Crystal; Space group; Method; Result
cubic MgCuAgAl; F-43m, No. 216; DFT (r2SCAN); "unscreened Drude plasma frequency ħω_p 7.64 eV; lowest bulk plasmon energy 13.85 eV; solar absorptivity of the opaque material 30 %; luminous transmittance of a 10 nm thick film 12 %; average interband dielectric loss factor ε″ over the 800–2500 nm band 8.8"
tetragonal Sc5Co4Si10; P4/mbm, No. 127; DFT (r2SCAN); "unscreened Drude plasma frequency ħω_p 2.99 eV; minimum principal-axis bare plasma energy ħω_p,min 1.89 eV; lowest bulk plasmon energy 18.99 eV; solar absorptivity of the opaque material 47 %; luminous transmittance of a 10 nm thick film 26 %; hyperbolic bandwidth 0.00 eV"
tetragonal CaLa4Al5; P4/mmm, No. 123; DFT (r2SCAN); "unscreened Drude plasma frequency ħω_p 2.98 eV; minimum principal-axis bare plasma energy ħω_p,min 2.66 eV; lowest bulk plasmon energy 11.96 eV; plasmonic FOM (−Re ε/Im ε) at 633 nm 0.10; solar absorptivity of the opaque material 39 %; luminous transmittance of a 10 nm thick film 17 %"
tetragonal ordered MgIn0.5Al0.5; I4/mmm, No. 139; DFT (r2SCAN); "unscreened Drude plasma frequency ħω_p 9.26 eV; minimum principal-axis bare plasma energy ħω_p,min 8.57 eV; lowest bulk plasmon energy 12.30 eV; plasmonic FOM (−Re ε/Im ε) at 633 nm 0.92; solar absorptivity of the opaque material 18 %; luminous transmittance of a 10 nm thick film 10 %"
NiPd2As4; C2/m; DFT (r2SCAN); "unscreened Drude plasma frequency ħω_p 4.98 eV; minimum principal-axis bare plasma energy ħω_p,min 4.25 eV; lowest bulk plasmon energy 19.04 eV; plasmonic FOM (−Re ε/Im ε) at 633 nm 0.31; solar absorptivity of the opaque material 35 %; luminous transmittance of a 10 nm thick film 19 %"
monoclinic La2Ru2Sn2N; C2/m, No. 12; DFT (r2SCAN); "unscreened Drude plasma frequency ħω_p 2.41 eV; minimum principal-axis bare plasma energy ħω_p,min 1.47 eV; lowest bulk plasmon energy 13.73 eV; solar absorptivity of the opaque material 49 %; luminous transmittance of a 10 nm thick film 26 %; hyperbolic bandwidth 0.00 eV"
monoclinic Ba5Au2N2; C2/m, No. 12; r2SCAN+rVV10; "unscreened Drude plasma frequency ħω_p 1.72 eV; minimum principal-axis bare plasma energy ħω_p,min 1.55 eV; lowest bulk plasmon energy 8.35 eV; solar absorptivity of the opaque material 65 %; luminous transmittance of a 10 nm thick film 51 %; hyperbolic bandwidth 0.00 eV"
LaPtAl2Si; I4mm; DFT (r2SCAN); "unscreened Drude plasma frequency ħω_p 3.91 eV; minimum principal-axis bare plasma energy ħω_p,min 3.83 eV; lowest bulk plasmon energy 14.69 eV; solar absorptivity of the opaque material 44 %; luminous transmittance of a 10 nm thick film 21 %; hyperbolic bandwidth 0.00 eV"
orthorhombic MoNiPt2; Pmmn, No. 59; DFT (r2SCAN); "unscreened Drude plasma frequency ħω_p 3.75 eV; minimum principal-axis bare plasma energy ħω_p,min 2.36 eV; solar absorptivity of the opaque material 35 %; luminous transmittance of a 10 nm thick film 8 %; hyperbolic bandwidth 0.00 eV; average interband dielectric loss factor ε″ over the 800–2500 nm band 49"
rhombohedral Ti2GeN; R-3m, No. 166; DFT (r2SCAN); "unscreened Drude plasma frequency ħω_p 5.32 eV; minimum principal-axis bare plasma energy ħω_p,min 4.10 eV; lowest bulk plasmon energy 16.25 eV; solar absorptivity of the opaque material 39 %; luminous transmittance of a 10 nm thick film 24 %; hyperbolic bandwidth 0.00 eV"
rhombohedral Ca2Au15Sn2; R-3m, No. 166; DFT (r2SCAN); "unscreened Drude plasma frequency ħω_p 4.35 eV; minimum principal-axis bare plasma energy ħω_p,min 3.89 eV; plasmonic FOM (−Re ε/Im ε) at 633 nm 0.71; solar absorptivity of the opaque material 32 %; luminous transmittance of a 10 nm thick film 33 %; hyperbolic bandwidth 0.00 eV"
tetragonal Zr2MoPt; P4/mmm, No. 123; DFT (r2SCAN); "unscreened Drude plasma frequency ħω_p 4.60 eV; minimum principal-axis bare plasma energy ħω_p,min 4.35 eV; lowest bulk plasmon energy 11.77 eV; solar absorptivity of the opaque material 39 %; luminous transmittance of a 10 nm thick film 16 %; hyperbolic bandwidth 0.00 eV"
orthorhombic Ru5Ga6; Immm, No. 71; DFT (r2SCAN); "unscreened Drude plasma frequency ħω_p 4.28 eV; minimum principal-axis bare plasma energy ħω_p,min 3.68 eV; lowest bulk plasmon energy 19.98 eV; plasmonic FOM (−Re ε/Im ε) at 633 nm 0.27; solar absorptivity of the opaque material 42 %; luminous transmittance of a 10 nm thick film 33 %"
monoclinic Ca2Ag2Au3; C2/m, No. 12; DFT (r2SCAN); "unscreened Drude plasma frequency ħω_p 5.05 eV; minimum principal-axis bare plasma energy ħω_p,min 4.13 eV; lowest bulk plasmon energy 7.72 eV; plasmonic FOM (−Re ε/Im ε) at 633 nm 1.1; solar absorptivity of the opaque material 31 %; luminous transmittance of a 10 nm thick film 40 %"
cubic La12Ni6Bi; Im-3, No. 204; DFT (r2SCAN); "unscreened Drude plasma frequency ħω_p 1.96 eV; lowest bulk plasmon energy 10.74 eV; plasmonic FOM (−Re ε/Im ε) at 633 nm 0.16; solar absorptivity of the opaque material 40 %; luminous transmittance of a 10 nm thick film 29 %; average interband dielectric loss factor ε″ over the 800–2500 nm band 43"
tetragonal ZrNiAu; I4mm, No. 107; DFT (r2SCAN); "unscreened Drude plasma frequency ħω_p 4.32 eV; minimum principal-axis bare plasma energy ħω_p,min 3.84 eV; lowest bulk plasmon energy 12.38 eV; interband transition threshold 0.59 eV; solar absorptivity of the opaque material 51 %; luminous transmittance of a 10 nm thick film 20 %"
monoclinic V2W3Al; C2/m, No. 12; DFT (r2SCAN); "unscreened Drude plasma frequency ħω_p 2.70 eV; minimum principal-axis bare plasma energy ħω_p,min 2.40 eV; lowest bulk plasmon energy 22.57 eV; solar absorptivity of the opaque material 40 %; luminous transmittance of a 10 nm thick film 18 %; hyperbolic bandwidth 0.00 eV"
LaNi2AsN; Cmcm; DFT (r2SCAN); "unscreened Drude plasma frequency ħω_p 3.16 eV; minimum principal-axis bare plasma energy ħω_p,min 2.87 eV; lowest bulk plasmon energy 15.11 eV; solar absorptivity of the opaque material 49 %; luminous transmittance of a 10 nm thick film 39 %; hyperbolic bandwidth 0.00 eV"
tetragonal SrCu2Al2; P4/nmm, No. 129; DFT (r2SCAN); "unscreened Drude plasma frequency ħω_p 5.40 eV; minimum principal-axis bare plasma energy ħω_p,min 4.46 eV; lowest bulk plasmon energy 12.62 eV; plasmonic FOM (−Re ε/Im ε) at 633 nm 1.2; solar absorptivity of the opaque material 29 %; luminous transmittance of a 10 nm thick film 38 %"
tetragonal CuAu5Bi4; I4, No. 79; DFT (r2SCAN); "unscreened Drude plasma frequency ħω_p 5.41 eV; minimum principal-axis bare plasma energy ħω_p,min 5.00 eV; lowest bulk plasmon energy 10.62 eV; plasmonic FOM (−Re ε/Im ε) at 633 nm 0.93; solar absorptivity of the opaque material 24 %; luminous transmittance of a 10 nm thick film 21 %"
cubic La2MnGa6; Fm-3m, No. 225; DFT (r2SCAN); "unscreened Drude plasma frequency ħω_p 4.20 eV; lowest bulk plasmon energy 13.57 eV; plasmonic FOM (−Re ε/Im ε) at 633 nm 0.08; solar absorptivity of the opaque material 41 %; luminous transmittance of a 10 nm thick film 21 %; average interband dielectric loss factor ε″ over the 800–2500 nm band 32"
tetragonal La2Ni3ZnSn4; P-4m2, No. 115; DFT (r2SCAN); "unscreened Drude plasma frequency ħω_p 4.33 eV; minimum principal-axis bare plasma energy ħω_p,min 3.39 eV; lowest bulk plasmon energy 13.73 eV; solar absorptivity of the opaque material 47 %; luminous transmittance of a 10 nm thick film 30 %; hyperbolic bandwidth 0.00 eV"
hexagonal TmIr3B2; P6/mmm, No. 191; DFT (r2SCAN); "unscreened Drude plasma frequency ħω_p 4.40 eV; minimum principal-axis bare plasma energy ħω_p,min 3.31 eV; lowest bulk plasmon energy 10.94 eV; solar absorptivity of the opaque material 44 %; luminous transmittance of a 10 nm thick film 23 %; hyperbolic bandwidth 0.00 eV"
tetragonal Y2Cu3AgAl4; P-4m2, No. 115; DFT (r2SCAN); "unscreened Drude plasma frequency ħω_p 5.75 eV; minimum principal-axis bare plasma energy ħω_p,min 5.16 eV; lowest bulk plasmon energy 13.64 eV; plasmonic FOM (−Re ε/Im ε) at 633 nm 1.0; solar absorptivity of the opaque material 35 %; luminous transmittance of a 10 nm thick film 47 %"